First-principles data

At the PBEsol ΔSCF on r²SCAN+rVV10 geometries level, a surface Mo atom (bonded to 10 Mo, and to 3 C of the adsorbate; level with the adsorbate-free surface's top heavy atom) beside intact adsorbed PhSH on bare Mo(110) (coverage 0.89 per nm²) (remark: its lab check passed, but had no case like this; at best metastable, as a reacted form is lower) shows a core-level Mo 3d5/2 binding energy (from the Fermi level, calibrated to one measured line) of 227.70 eV and a core-level Mo 3d5/2 binding-energy shift (relative to the substrate's own line) of -0.20 eV.